Simulation summary

With DFT (r2SCAN), we obtain for Ba2LaNbO6 [R-3] a nearest neighbours (Nb–O) of 2.00 Å, a nearest neighbours (La–O) of 2.39 Å and a nearest neighbours (Ba–O) of 2.71 Å.

With DFT (r2SCAN), we obtain for Co3GeMg2 [R-3m] a nearest neighbours (Co–Ge) of 2.44 Å and a nearest neighbours (Mg–Co) of 2.85 Å.

Calculations on Ce2O5Se2Ti2 [I4/mmm] with DFT (r2SCAN) yield a nearest neighbours (Ti–O) of 1.79 Å, a nearest neighbours (Ce–O) of 2.49 Å and a nearest neighbours (Ce–Se) of 2.97 Å.

With DFT (r2SCAN), we obtain for Li8NNaSe3 [Pm-3m] a nearest neighbours (Li–N) of 2.11 Å, a nearest neighbours (Li–Se) of 2.67 Å and a nearest neighbours (Na–Se) of 2.90 Å.

Calculations on C6H8CdN6O6 [P21/c] with r2SCAN+rVV10 yield a nearest neighbours (O–H) of 0.98 Å, a nearest neighbours (N–H) of 1.04 Å, a nearest neighbours (C–H) of 1.08 Å, a nearest neighbours (C–O) of 1.25 Å, a nearest neighbours (C–N) of 1.32 Å and a nearest neighbours (Cd–O) of 2.31 Å.

With r2SCAN+rVV10, we obtain for Rb3NaU3Te8 [R-3m] a nearest neighbours (U–Te) of 3.04 Å, a nearest neighbours (Na–Te) of 3.25 Å and a nearest neighbours (Rb–Te) of 3.59 Å.

With DFT (r2SCAN), we obtain for HO2Sm [P21/m] a nearest neighbours (O–H) of 0.96 Å and a nearest neighbours (Sm–O) of 2.33 Å.

Calculations on Ag5Br8Cu [I-4] with r2SCAN+rVV10 yield a nearest neighbours (Cu–Br) of 2.42 Å and a nearest neighbours (Ag–Br) of 2.71 Å.